First-principles data

| Crystal | Symmetry | Case | Theory | Result |
|---|---|---|---|---|
| FeCo3Al2 | #123 | - | PBEsol+DMFT | largest lasting moment of a d shell in the paramagnet 2.552 μB; largest instantaneous moment of a d shell 2.770 μB |
| Y2Rh4AlGa3 | #38 | - | PBEsol+DMFT | largest lasting moment of a d shell in the paramagnet 0.023 μB; largest instantaneous moment of a d shell 1.169 μB; mass enhancement of the quasiparticles 1.032 |
| Ti2C (dititanium carbide) | #162 | keeping the W2C lattice | PBEsol+DMFT | largest lasting moment of a d shell in the paramagnet 0.157 μB; largest instantaneous moment of a d shell 1.578 μB; mass enhancement of the quasiparticles 1.181 |
| WFe2Ni | #123 | at p = 7.5 GPa | PBEsol+DMFT | largest lasting moment of a d shell in the paramagnet 0.547 μB; largest instantaneous moment of a d shell 1.840 μB; mass enhancement of the quasiparticles 1.742 |
| NbAuZn2 | Cmmm | - | PBEsol+DMFT | largest lasting moment of a d shell in the paramagnet 0.134 μB; largest instantaneous moment of a d shell 1.767 μB; mass enhancement of the quasiparticles 1.097 |
| HfV2C | #65 | - | PBEsol+DMFT | largest lasting moment of a d shell in the paramagnet 0.181 μB; largest instantaneous moment of a d shell 1.813 μB; mass enhancement of the quasiparticles 1.179 |
| MnSc2S2Se2 | #1 | - | PBEsol+DMFT | largest lasting moment of a d shell in the paramagnet 4.760 μB; largest instantaneous moment of a d shell 4.786 μB |
| Pd5Ag | P4/mmm | - | PBEsol+DMFT | largest lasting moment of a d shell in the paramagnet 0.164 μB; largest instantaneous moment of a d shell 0.744 μB; mass enhancement of the quasiparticles 1.266 |
| CoB | Pnma | - | PBEsol+DMFT | largest lasting moment of a d shell in the paramagnet 0.093 μB; largest instantaneous moment of a d shell 1.405 μB; mass enhancement of the quasiparticles 1.287 |
| Au2RuBr6 | #148 | keeping the Ag2RuBr6 lattice | PBEsol+DMFT | largest lasting moment of a d shell in the paramagnet 0.166 μB; largest instantaneous moment of a d shell 1.260 μB; mass enhancement of the quasiparticles 1.036 |
| Co5PtCu6 | #189 | - | PBEsol+DMFT | largest lasting moment of a d shell in the paramagnet 1.012 μB; largest instantaneous moment of a d shell 1.647 μB; mass enhancement of the quasiparticles 2.703 |
| ZrMoSi2 | Pmm2 | - | PBEsol+DMFT | largest lasting moment of a d shell in the paramagnet 0.035 μB; largest instantaneous moment of a d shell 1.738 μB |
| HfNi2Si2 | #139 | - | PBEsol+DMFT | largest lasting moment of a d shell in the paramagnet 0.048 μB; largest instantaneous moment of a d shell 0.963 μB; mass enhancement of the quasiparticles 1.135 |
| TiNb2Sn | #131 | - | PBEsol+DMFT | largest lasting moment of a d shell in the paramagnet 0.338 μB; largest instantaneous moment of a d shell 1.754 μB; mass enhancement of the quasiparticles 1.213 |
| TiPt2Ga | #194 | - | PBEsol+DMFT | largest lasting moment of a d shell in the paramagnet 0.099 μB; largest instantaneous moment of a d shell 1.577 μB; mass enhancement of the quasiparticles 1.103 |
| PdCuAsSe | P4/nmm | - | PBEsol+DMFT | largest lasting moment of a d shell in the paramagnet 0.023 μB; largest instantaneous moment of a d shell 0.825 μB; mass enhancement of the quasiparticles 1.016 |